Computed values

Formula; Symmetry; Case; Theory; Remark; Result; expt.
Mg3Zn5S8; Pm; -; DFT-PBE; doubtful: it includes the strain energy of another functional's geometry; ΔEf -1.02 eV atom⁻¹; -
Hf2SiRuN4; Pmmm; -; DFT-PBE; -; ΔEf -0.78 eV atom⁻¹; -
Mn3Pt20P6; Fm-3m; -; DFT-PBE; -; largest local spin magnetic moment μ_spin 4.250 Bohr magnetons; -
SrHfCu2Sb4; P4mm; at 6 GPa; DFT-PBE; -; "a-axis length 4.223 Å; c 9.706 Å; crystallographic density Dx 8.447 g/cm3; mean nearest-neighbour distance 2.832 Å; smallest first-neighbour distance of copper 2.602 Å; distance from copper to the furthest atom in its first coordination sphere 2.636 Å"; -
Ge2BiInTe5; R3m; -; rev-vdW-DF2; -; ΔEf -0.16 eV atom⁻¹; -
HfSiO4; C2/m; -; HSEsol; -; calculated direct band gap 6.525 eV; -
N-phase sodium niobate; -; -; DFT-PBE; -; bulk modulus B 103 GPa; NaNbO3 (Pbcm): bulk modulus 157.5 GPa (298 K)
W2MoCrC4; Pmm2; Pmm2 order with 44% unlike pairs; DFT-PBEsol; -; mean atomic volume 9.8 Å^3/atom; -
Ag2HgSnSe4; I-42m; -; DFT-PBEsol; -; ΔEf -0.20 eV atom⁻¹; -
Sr3Fe2Ni4P6; Immm; -; DFT-PBE; -; magnetic moment 0.18 μ_B/atom; -
Na2Au2SeTe; P4mm; -; DFT (LDA); -; ΔEf -0.41 eV atom⁻¹; -
La2LuAl3O9; Cmmm; -; DFT-PBE; -; average electron effective mass 0.55 m_e; -